crystal, symmetry, system, theory, remark, result
PtAl2, Fm-3m, 0.2 at.% excess Al, PBEsol + dilute-defect thermodynamics, the same calculation in r2SCAN missed its lab check on diffusion in compounds; a lower path may exist, "Q_eff (E_f + E_m) for diffusion via Pt vacancies at 300 °C 3.58 eV; total effective activation energy Q for diffusion by the Al antisite/vacancy defect pair at 300 °C, sum of formation and migration terms 3.14 eV; total effective activation energy Q for diffusion by the Pt antisite/vacancy defect pair at 300 °C, sum of formation and migration terms 7.10 eV"
diplatinum silicide, "I4/mmm, No. 139", Pt-rich by 0.2 at.%, r2SCAN + dilute-defect thermodynamics, this method missed its lab check on diffusion in compounds, "effective activation energy for Pt-vacancy-mediated diffusion in the basal plane at 300 °C (formation + migration) 3.02 eV; in-plane (⟂ c) effective diffusion activation energy at 300 °C, divacancy mechanism, including formation and migration terms 2.75 eV; E_a,eff(Pt_i, basal, 300 °C), formation + migration 3.30 eV; E_a,eff(Si_i, basal, 300 °C), formation + migration 5.42 eV"
Pt2Al3, P-3m1, 0.2 at.% excess Al, RPBE + dilute-defect thermodynamics, the same calculation in r2SCAN missed its lab check on diffusion in compounds; a lower path may exist, "effective activation energy of Pt vacancy diffusion along the c axis at 300 °C (formation + migration) 3.17 eV; E_a = E_f + E_m for diffusion along [001] mediated by Al antisite-vacancy pairs at 300 °C, effective value 3.25 eV; E_a = E_f + E_m for diffusion along [001] mediated by Pt antisite-vacancy pairs at 300 °C, effective value 7.16 eV; total effective activation energy along c for diffusion by vacancy pairs (divacancies) at 300 °C, formation plus migration 4.24 eV; apparent activation energy for diffusion parallel to c by the Pt interstitial mechanism at 300 °C, formation and migration energies combined 5.20 eV"